First-principles data

Compound & System & Functional & Remark & Result \\
\hline
AlN(10-10), with one NH2 on each top Al and one H on each top N & reaction N-AlMe(OiPr)* + H → N-Al(OiPr)* + CH4 (ligand's removal by a hydrogen atom; following N-H* + AlMe2(OiPr) → N-AlMe(OiPr)* + CH4; the grafted Al is bonded to one N and one NH2 of the surface), 0.93 nm² cell & transition-state theory on HSE06-D3(BJ)//r2SCAN+rVV10 & not checked against measurements & log10 of the rate of crossing the barrier in s⁻¹ (from the gas at 1 Torr, per free site, 100 °C) -7.1; log10 of the rate of crossing the barrier in s⁻¹ (from the gas at 1 Torr, per free site, 200 °C) -4.6; log10 of the rate of crossing the barrier in s⁻¹ (from the gas at 1 Torr, per free site, 300 °C) -2.9; log10 of the rate of crossing the barrier in s⁻¹ (from the gas at 1 Torr, per free site, 400 °C) -1.7 \\
Ge(100)-(2×1), with one OH and one H on each dimer, and every OH on the same side of the row & reaction O-H* + BCl3 → O-BCl2* + HCl (first ligand exchange), 1.28 nm² cell & transition-state theory on r2SCAN+rVV10 & this method missed its lab check on barriers & log10 of the rate of crossing the barrier in s⁻¹ (from the gas at 1 Torr, per free site, 400 °C) 4.4; log10 of the rate constant of crossing the barrier in s⁻¹ (from the adsorbed state, 100 °C) 0.5; log10 of the rate constant of crossing the barrier in s⁻¹ (from the adsorbed state, 200 °C) 3.3; log10 of the rate constant of crossing the barrier in s⁻¹ (from the adsorbed state, 300 °C) 5.1; log10 of the rate constant of crossing the barrier in s⁻¹ (from the adsorbed state, 400 °C) 6.3 \\
fluorinated monoclinic HfO2(-111), with 18.3 F per nm² & ligand transfer F* + AlCl(CH3)2 → CH3* + AlFCl(CH3), which hands CH3 to a top Hf atom (originally bonded to 5 F and 3 O), 1.31 nm² cell & transition-state theory on RPBE//r2SCAN+rVV10 & r2SCAN+rVV10 missed its lab check on barriers; a higher saddle may lie on the way; other bonds change too; the barrier may be largely the molecule's release from another site; the products lie above the transition state; the starting site has a lower form; the surface is metastable, as it has a lower form; this method's largest rise lies between other states & log10 of the rate of crossing the barrier in s⁻¹ (from the gas at 1 Torr, per free site, 150 °C) -15.2; log10 of the rate of crossing the barrier in s⁻¹ (from the gas at 1 Torr, per free site, 250 °C) -12.5; log10 of the rate of crossing the barrier in s⁻¹ (from the gas at 1 Torr, per free site, 350 °C) -10.6 \\
otherwise H-covered 4H-SiC(0001) & reaction C2H2(g) → C2H2* (addition to dangling bonds; one C atom bonds to the bare site) at a bare Si atom, a neighbouring Si bears H, 0.98 nm² cell & transition-state theory on HSE06-D3(BJ)//r2SCAN+rVV10 & r2SCAN+rVV10 missed its lab check on barriers & log10 of the rate of crossing the barrier in s⁻¹ (from the gas at 1 Torr, per free site, 1100 °C) 4.5; log10 of the rate of crossing the barrier in s⁻¹ (from the gas at 1 Torr, per free site, 1350 °C) 4.6; log10 of the rate of crossing the barrier in s⁻¹ (from the gas at 1 Torr, per free site, 1600 °C) 4.6 \\
otherwise hydrogen-terminated Si(001) 2x1 surface with rebonded SB-type steps & reaction SiH3CH3(g) → SiH2CH3* + H* (dissociative adsorption) at the two atoms of the upper terrace's last dimer (bare Si and bare Si), 4.73 nm² slab cell & transition-state theory on rev-vdW-DF2//r2SCAN+rVV10 & r2SCAN+rVV10 missed its lab check on barriers & log10 of the rate of crossing the barrier in s⁻¹ (from the gas at 1 Torr, per free site, 400 °C) 1.9; log10 of the rate of crossing the barrier in s⁻¹ (from the gas at 1 Torr, per free site, 600 °C) 1.9; log10 of the rate of crossing the barrier in s⁻¹ (from the gas at 1 Torr, per free site, 800 °C) 1.9; log10 of the rate of crossing the barrier in s⁻¹ (from the gas at 1 Torr, per free site, 1000 °C) 2.0; log10 of the rate constant of crossing the barrier in s⁻¹ (from the adsorbed state, 400 °C) 10.3; log10 of the rate constant of crossing the barrier in s⁻¹ (from the adsorbed state, 600 °C) 10.6 \\
H-terminated Si$_{0.5}$Ge$_{0.5}$(100)-(2×1) with one H per dimer atom & etch step (*GeH)(*Si)2SiF + HF(g) → (*GeH)(*Si)SiF2 + *SiH (HF breaking the Si-Si back bond), initial d(Si–F) = 1.62 Å, d(Si–Si) = 2.35 and 2.36 Å, d(Si–Ge) = 2.46 Å at the reacting Si, 2.36 Å bond cleaved, 1.22 nm² supercell & transition-state theory on RPBE//r2SCAN+rVV10 & r2SCAN+rVV10 missed its lab check on barriers; one random arrangement of the alloy & log10 of the rate of crossing the barrier in s⁻¹ (from the gas at 1 Torr, per free site, 25 °C) -20.7; log10 of the rate of crossing the barrier in s⁻¹ (from the gas at 1 Torr, per free site, 250 °C) -10.5; log10 of the rate of crossing the barrier in s⁻¹ (from the gas at 1 Torr, per free site, 600 °C) -4.9 \\
amorphous SiO2 with 4.1 OH per nm² & reaction O-H* + SiHCl3 → O-SiCl3* + H2 (first ligand exchange), 1.45 nm² cell & transition-state theory on HSE06-D3(BJ)//r2SCAN+rVV10 & r2SCAN+rVV10 missed its lab check on barriers; one patch of a glass that a learned potential made & log10 of the rate of crossing the barrier in s⁻¹ (from the gas at 1 Torr, per free site, 100 °C) -7.3; log10 of the rate of crossing the barrier in s⁻¹ (from the gas at 1 Torr, per free site, 200 °C) -5.6; log10 of the rate of crossing the barrier in s⁻¹ (from the gas at 1 Torr, per free site, 300 °C) -4.5; log10 of the rate of crossing the barrier in s⁻¹ (from the gas at 1 Torr, per free site, 400 °C) -3.8; log10 of the rate constant of crossing the barrier in s⁻¹ (from the adsorbed state, 100 °C) -6.0; log10 of the rate constant of crossing the barrier in s⁻¹ (from the adsorbed state, 200 °C) -2.3 \\
β-Si3N4(0001) with 6.0 NH2 and 6.0 NH per nm² & reaction N-TaCl4* + NH3 → N-TaCl3(NH2)* + HCl (co-reactant's ligand exchange; following N-H* + TaCl5 → N-TaCl4* + HCl; the grafted Ta is bonded to one N of the surface; one surface proton has also moved), 1.50 nm² cell & transition-state theory on rev-vdW-DF2//r2SCAN+rVV10 & r2SCAN+rVV10 missed its lab check on barriers; the products lie above the transition state; the saddle may be that of another motion & log10 of the rate of crossing the barrier in s⁻¹ (from the gas at 1 Torr, per free site, 100 °C) -3.0; log10 of the rate of crossing the barrier in s⁻¹ (from the gas at 1 Torr, per free site, 200 °C) -2.0; log10 of the rate of crossing the barrier in s⁻¹ (from the gas at 1 Torr, per free site, 300 °C) -1.4; log10 of the rate of crossing the barrier in s⁻¹ (from the gas at 1 Torr, per free site, 400 °C) -0.9; log10 of the rate constant of crossing the barrier in s⁻¹ (from the adsorbed state, 100 °C) -2.4; log10 of the rate constant of crossing the barrier in s⁻¹ (from the adsorbed state, 200 °C) 0.5 \\
fluorinated rutile SnO$_2$(110) (9.3 F/nm²) & ligand transfer F* + SiCl4 → Cl* + SiFCl3, which hands Cl to a top Sn atom (originally bonded to 5 O and 1 F), lateral cell area of 1.29 nm² & transition-state theory on HSE06-D3(BJ)//r2SCAN+rVV10 & r2SCAN+rVV10 missed its lab check on barriers; sensitive to the slab's thickness & log10 of the rate of crossing the barrier in s⁻¹ (from the gas at 1 Torr, per free site, 150 °C) -8.5; log10 of the rate of crossing the barrier in s⁻¹ (from the gas at 1 Torr, per free site, 250 °C) -6.7; log10 of the rate of crossing the barrier in s⁻¹ (from the gas at 1 Torr, per free site, 350 °C) -5.5; log10 of the rate constant of crossing the barrier in s⁻¹ (from the adsorbed state, 150 °C) -3.2; log10 of the rate constant of crossing the barrier in s⁻¹ (from the adsorbed state, 250 °C) -0.4; log10 of the rate constant of crossing the barrier in s⁻¹ (from the adsorbed state, 350 °C) 1.5 \\
otherwise H-covered GaN(0001) & reaction H2(g) + C2H5* → H* + C2H6(g) (exchange with a surface group; the molecule's H atom bonds to the surface group's C atom, and the rest of the molecule stays on the surface) at a surface Ga atom, H on three top atoms in four, a neighbouring Ga bears H, 1.05 nm² cell & transition-state theory on RPBE//r2SCAN+rVV10 & not checked against measurements & log10 of the rate of crossing the barrier in s⁻¹ (from the gas at 1 Torr, per free site, 700 °C) -1.6; log10 of the rate of crossing the barrier in s⁻¹ (from the gas at 1 Torr, per free site, 900 °C) -0.7; log10 of the rate of crossing the barrier in s⁻¹ (from the gas at 1 Torr, per free site, 1100 °C) 0.0 \\
fluorinated (0001)-oriented alpha-phase Al$_2$O$_3$, fluorine areal density 15.3×10¹⁴ cm⁻² & ligand transfer F* + BBr3 → Br* + BFBr2, which hands Br to a top Al atom (originally bonded to 3 O and 3 F), lateral cell area of 1.37 nm² & transition-state theory on ωB97M-V//r2SCAN+rVV10 & r2SCAN+rVV10 missed its lab check on barriers; a surface atom is also pulled from its site & log10 of the rate of crossing the barrier in s⁻¹ (from the gas at 1 Torr, per free site, 150 °C) -26.9; log10 of the rate of crossing the barrier in s⁻¹ (from the gas at 1 Torr, per free site, 250 °C) -21.6; log10 of the rate of crossing the barrier in s⁻¹ (from the gas at 1 Torr, per free site, 350 °C) -17.9; log10 of the rate constant of crossing the barrier in s⁻¹ (from the adsorbed state, 150 °C) -19.0; log10 of the rate constant of crossing the barrier in s⁻¹ (from the adsorbed state, 250 °C) -13.0; log10 of the rate constant of crossing the barrier in s⁻¹ (from the adsorbed state, 350 °C) -8.9 \\
Si$_{0.75}$Ge$_{0.25}$(001)-(2×1) with H background coverage around the reaction site, fully strained to Si (−1.0%) & reaction Si2H6(g) → SiH3* + SiH3* (dissociative adsorption) at the two atoms of one dimer (bare Si and bare Si), 2.36 nm² slab cell & transition-state theory on RPBE//r2SCAN+rVV10 & r2SCAN+rVV10 missed its lab check on barriers; one random arrangement of the alloy & log10 of the rate of crossing the barrier in s⁻¹ (from the gas at 1 Torr, per free site, 400 °C) -3.5; log10 of the rate of crossing the barrier in s⁻¹ (from the gas at 1 Torr, per free site, 600 °C) -2.2; log10 of the rate of crossing the barrier in s⁻¹ (from the gas at 1 Torr, per free site, 800 °C) -1.3; log10 of the rate of crossing the barrier in s⁻¹ (from the gas at 1 Torr, per free site, 1000 °C) -0.7 \\
clean m-ZrO$_2$(001) & etch step *Zr + *OH + HF(g) → *Zr-F + H2O(g) (HF turning OH into H2O; once the site has reacted with 1 HF), lateral cell area of 1.07 nm² & transition-state theory on RPBE//r2SCAN+rVV10 & not checked against measurements; a barrierless path may exist; a lower path may exist; the products lie above the transition state; the surface is metastable, as it has a lower form & log10 of the rate of crossing the barrier in s⁻¹ (from the gas at 1 Torr, per free site, 250 °C) 0.1; log10 of the rate of crossing the barrier in s⁻¹ (from the gas at 1 Torr, per free site, 600 °C) 1.1; log10 of the rate constant of crossing the barrier in s⁻¹ (from the adsorbed state, 25 °C) 4.9; log10 of the rate constant of crossing the barrier in s⁻¹ (from the adsorbed state, 250 °C) 8.3 \\